Q: What does GGA-PBEsol give for the (001) surface of rock-salt zirconium mononitride (Fm-3m) (4.6 Å slab)?
A: The DOS within ~0.2 eV of EF is 0.451 states/eV per atom.